| crystal | symmetry | system | functional | remark | adsorption energy per Cl atom relative to ½ Cl2 (negative = bound, no ZPE) [eV] |
|---|---|---|---|---|---|
| CoSi2 | Fm-3m | isolated 0.75 nm thick (110) slab, 4-atomic-layer slab, ordered Cl adsorption on the top side at a coverage of 5 × 10¹⁴ atoms/cm² | RPBE on rescaled r2SCAN geometries | not checked against measurements | -1.53 |